Computed values

Compound	Theory	Remark	Transition-state energy relative to the adsorbed reactant [eV]
loss of one H atom from adsorbed CHC(C)O to the Mo(321) surface, leaving CC(C)O* and H*	RPBE//rev-vdW-DF2	-	1.02
H-elimination step cyclo[C(CC)CHCHC(CH2)CHCH]* → cyclo[C(CC)CHCHC(CH)CHCH]* + H* on an Ru(0001) slab	r2SCAN+rVV10//rev-vdW-DF2	the same calculation in rev-vdW-DF2 missed its lab check	0.59